amorphous InGaZnO4, O atom (bonded to 2 In, 1 Ga and 1 Zn at 2.00 to 2.29 Å), defect-free, quenched sample 2 | r2SCAN (remark: such values missed their lab check; a learned potential made the glass) | ¹⁷O quadrupole coupling constant (C_Q): 2.31 MHz | quadrupolar asymmetry parameter η$_Q$: 0.44